When the reaction Sn(tfac)* + F* + Htfac(g) → Sn(tfac)2* + HF(g) (tfac = trifluoroacetylacetonate) at a top Sn atom (originally bonded to 6 F) on (001) SnF4 surface (1.65 nm² supercell) is calculated with rev-vdW-DF2//r2SCAN+rVV10 (remark: not checked against measurements), the energy change on ligand uptake is -0.13 eV. We ran rev-vdW-DF2//r2SCAN+rVV10 on the reaction Hf(SCH3)2* + F* + CH3SH(g) → Hf(SCH3)3* + HF(g) at a top Hf atom (originally bonded to 6 F; already out on the surface, 6.3 Å from its lattice site) on fluorinated monoclinic HfO2(-111), with 18.3 F per nm² (in a rebuilt form of the surface, 1.31 nm² cell) (remark: not checked against measurements; includes a rearrangement of the surface; the surface has many rebuilt forms, and lower ones may exist; the surface is metastable, as it has a lower form) and found that its energy change on ligand uptake is 0.80 eV. When the reaction Cu(CH3CN)* + CH3CN(g) → Cu(CH3CN)2* at a top Cu atom (originally bonded to 3 Cl) on (110) CuCl surface (1.60 nm² supercell) is calculated with ωB97M-V//r2SCAN+rVV10 (remark: not checked against measurements; the whole slab distorted, so it may not be the real surface), the energy change on ligand uptake is -0.79 eV. We ran RPBE//r2SCAN+rVV10 on the reaction Ga(OCH3)2* + F* + Si(CH3)3(OCH3)(g) → Ga(OCH3)3* + SiF(CH3)3(g) at a top Ga atom (originally bonded to 6 F) on sixfold-coordinated site on GaF3(01-12) (2.01 nm² supercell) (remark: not checked against measurements; a state may be metastable) and found that its energy change on ligand uptake is 0.21 eV. We ran HSE06-D3(BJ)//r2SCAN+rVV10 on the reaction Al(tfac)* + F* + Htfac(g) → Al(tfac)2* + HF(g) (tfac = trifluoroacetylacetonate) at a top Al atom (originally bonded to 5 F) on α-AlF3(01-12), five-coordinated site (1.92 nm² supercell) (remark: not checked against measurements; a state may be metastable) and found that its energy change on ligand uptake is 0.85 eV. We ran ωB97M-V//r2SCAN+rVV10 on the reaction Zr(OCH3)* + F* + CH3OH(g) → Zr(OCH3)2* + HF(g) at a top Zr atom (originally bonded to 6 F) on amorphous-phase ZrF4 (1.39 nm² supercell) (remark: not checked against measurements; one site of one small amorphous model) and found that its energy change on ligand uptake is 0.22 eV. We ran r2SCAN+rVV10 on the reaction Y(OCH3)* + CH3OH(g) → Y(OCH3)2* + H* (on O) at a top Y atom (originally bonded to 5 O) on clean (111) surface of bixbyite Y2O3 (1.94 nm² supercell) (remark: not checked against measurements; a state may be metastable) and found that its energy change on ligand uptake is -1.77 eV. We ran rev-vdW-DF2//r2SCAN+rVV10 on the reaction Zn* + F* + iPrOH(g) → Zn(OiPr)* + HF(g) at a top Zn atom (originally bonded to 5 F) on (110) ZnF2 surface (1.65 nm² supercell) (remark: not checked against measurements) and found that its energy change on ligand uptake is -0.30 eV. We ran HSE06-D3(BJ)//r2SCAN+rVV10 on the reaction Hf(NMe2)2* + F* + HNMe2(g) → Hf(NMe2)3* + HF(g) at a top Hf atom (originally bonded to 6 F) on (-111) HfF4 surface (1.78 nm² supercell) (remark: not checked against measurements; a state may be metastable) and found that its energy change on ligand uptake is 1.13 eV. We ran HSE06-D3(BJ)//r2SCAN+rVV10 on the reaction Ti(CF3COO)* + CF3COOH(g) → Ti(CF3COO)2* + H* (on O) at a top Ti atom (originally bonded to 5 O) on bare anatase TiO2(101) (1.55 nm² cell) (remark: not checked against measurements; a state may be metastable) and found that its energy change on ligand uptake is -0.74 eV. When the reaction Al(NMe2)* + F* + Ga(NMe2)3(g) → Al(NMe2)2* + GaF(NMe2)2(g) at a top Al atom (originally bonded to 3 F and 3 O) on fluorinated α-Al2O3 (0001) surface with an F coverage of 10.2 nm⁻² (restructured surface, 1.37 nm² supercell) is calculated with rev-vdW-DF2//r2SCAN+rVV10 (remark: not checked against measurements; the surface has many rebuilt forms, and lower ones may exist), the energy change on ligand uptake is -0.44 eV. We ran r2SCAN+rVV10 on the reaction Mn* + Cl* + CH3SH(g) → Mn(SCH3)* + HCl(g) at a top Mn atom (originally bonded to 5 Cl) on (10-14) MnCl2 surface (1.58 nm² supercell) (remark: not checked against measurements) and found that its energy change on ligand uptake is 0.36 eV.